Calculated properties

When a neutral V_Mo center (site 2 of 2) in Mo₂Ir₃Rh₃ (space group P6̄m2) (24-atom cell, chemical potentials of the pure elements) is calculated with PET-OMAD-S (machine-learned potential), the defect formation energy is 2.64 eV. When the (001) surface of CaRhP (space group P2₁3) (6.1-Å-thick slab) is calculated with DFT-PBEsol, the work function φ is 3.59 eV. We ran DFT-r2SCAN on the (110) surface of RhSn₄ (space group Ccce) (11.1-Å-thick slab) and found that its density of states N(E) averaged over approximately EF ± 0.2 eV is 0.373 states/eV per atom. We ran DFT-PBEsol on the (010) surface of Ca₆S₅ (space group C2/m) (11.9-Å-thick slab) and found that its specific surface energy is 0.96 J m⁻². When rock-salt calcium monotelluride is calculated with DFT-PBEsol, the shear modulus (VRH average) is 25.37 GPa, the VRH Young's modulus is 62.99 GPa, the C11 is 94.08 GPa, the C12 is 13.87 GPa, the C44 is 18.51 GPa and the ν (Hill average) is 0.241. When a (110)-cut slab of CaNbRh₂ (approximately 9 Å thick, indexed in the unit cell of the ordered structure) is calculated with DFT-PBEsol, the density of states N(E) averaged over approximately EF ± 0.2 eV is 0.825 states/eV per atom. We ran PET-OMat-S (machine-learned potential) on the (110) surface of YScPt₂ (space group Fm3̄m) (4.8-Å-thick slab) and found that its specific surface energy is 0.89 J m⁻². We ran DFT-HSE06 on La₃YBi₂Sb₂ (space group Cmmm) and found that its computed band gap is 0.00 eV.